Crystal & Symmetry & System & Theory & Remark & Result \\
\hline
the aqueous cleavage of the Si-N bond of Si(NH2)3-N(SiH3)2 (a cluster model of silicon nitride) by OH⁻ with N(CH3)4⁺ & - & 3 further explicit waters, etchant at 1 mol/L, its parts already together, associative path & ωB97M-V/SMD//B3LYP-D4 & this method missed its lab check & electronic energy of the reactant complex relative to the isolated reactants -44.7 kJ/mol; TS1 electronic energy relative to the free reactants (Si-O bond forms) -12.6 kJ/mol; electronic energy of the adduct intermediate relative to the separated reactants -52.9 kJ/mol; electronic energy ΔE$_{el}$ of the second TS (H transfer with rupture of the Si–N bond) referenced to the infinitely separated reactants -24.1 kJ/mol; electronic energy ΔE of the product complex referenced to the free reactants -87.0 kJ/mol \\
Si(100) (2×1) reconstructed surface with every dimer atom capped by one H & - & reaction RuCpEt(CO)2 → Ru(C5H5)(CO)2* + Et* (opening one of the surface's Si-Si bonds; RuCpEt(CO)2 = dicarbonyl(cyclopentadienyl)(ethyl)ruthenium), 1.18 nm² cell & r2SCAN+rVV10 & - & newly formed Ru-Si bond length in the product 2.44 Å; newly formed C-Si bond length in the product 1.89 Å \\
the reaction Ru(cyclo[C(CHCH3)CHCHCHCHCH])(chd)* → Ru(chd)* + cyclo[C(CHCH3)CHCHCHCHCH]* on Ru(10-11) & - & chd: 1,3-cyclohexadiene & r2SCAN+rVV10//rev-vdW-DF2 & the same calculation in rev-vdW-DF2 missed its lab check; no saddle, and the path may rise further & forward barrier on the proposed reaction coordinate, measured from the adsorbed reactant 0.19 eV \\
clean W(110) & - & reaction HfCp(NMe2)3 → C11H22HfN3* + H* (by C-H scission; HfCp(NMe2)3 = (cyclopentadienyl)tris(dimethylamido)hafnium) at a full inhibitor layer of isopropanol (bound by iPrOH → C3H7O* + ½ H2; 4.0 per nm²), 1.48 nm² cell, gas at 10 Pa & transition-state theory on rev-vdW-DF2//r2SCAN+rVV10 & not checked against measurements; assumes that the H is carried off; the top may be a constrained point on the way into the layer; with estimated vibrations & log₁₀ of the net reaction rate per surface site (s⁻¹) at 150 °C, side reactions ignored -22.3; log₁₀ of the net reaction rate per surface site (s⁻¹) at 250 °C, side reactions ignored -19.4; log₁₀ of the net reaction rate per surface site (s⁻¹) at 350 °C, side reactions ignored -17.4 \\
wurtzite AlN & P6$_{3}$mc & Li$_{i}$ defect, charge +1, no free-carrier scattering, 1e20 defects/cm³, averaged over directions & PBEsol (partly with r2SCAN force constants) + T-matrix and Boltzmann transport & the same calculation in r2SCAN missed its lab check on dopants that give free carriers; the defect's scattering is probably a little low & lattice thermal conductivity κ$_{L}$ at 200 K 379 W/(m·K); lattice thermal conductivity κ$_{L}$ at 400 K 154 W/(m·K); lattice thermal conductivity κ$_{L}$ at 600 K 99.5 W/(m·K) \\
the first transition state in the aqueous cleavage of the Ge-Sn bond of GeH3-SnH3 (a cluster model of GeSn) by F⁻ & - & 3 further explicit waters, etchant at 1 mol/L, direct path with no adduct; at this point: Ge-F forms, Ge-O forms and Ge-Sn breaks & ωB97M-V/SMD//B3LYP-D4 & - & IAO partial charge of the central Ge 0.86 e; IAO partial charge of the leaving tin atom -0.25 e \\
second intermediate in the aqueous cleavage of the Ge-Ge bond of Ge(OH)3-GeH3 (a cluster model of germanium) by water & - & 3 further explicit waters, in pure water, associative path; at this point: with the bond broken and a new group on the center & B3LYP-D4/C-PCM & - & Ge(central)–Ge(leaving) bond length 4.201 Å \\
initially bare amorphous InGaZnO4, after replacing 1.7 O per nm² by 2 F each & - & 1.16 nm² cell & RPBE//r2SCAN+rVV10 & one patch of a glass that a learned potential made & vacuum level shift relative to the unmodified surface, referenced to the electrostatic potential deep in the slab 0.19 eV \\